Computed values

amorphous In-Zn-O with In:Zn = 5:1, In atom (bonded to 6 O at 2.12 to 2.32 Å), quenched structure 5, no defects | LAK on r2SCAN geometries (remark: such values missed their lab check, which had only other elements; a learned potential made the glass) | ¹¹⁵In NQCC (C_Q) -144 MHz